Calculated properties

HSE06 ΔSCF on r²SCAN+rVV10 geometries predicts that a surface Si atom (bonded to 3 Si, and to Si of the adsorbate; 0.4 Å below the adsorbate-free surface's top heavy atom) beside reacted SiH2(NEt2)2 (split into C4H12NSi (on Si) and C4H10N (on Si)) on bare Si(100) p(2×2) surface with tilted dimers (coverage 0.42 × 10¹⁴ cm⁻²) (remark: its lab check passed, but had no case like this; other products may be lower) has a Si 2p3/2 core ionization energy (relative to the vacuum level of the surface with no adsorbate, calibrated using one experimental peak) of 104.43 eV and a binding energy offset of the silicon 2p3/2 photoemission peak from the substrate's own peak of 0.13 eV.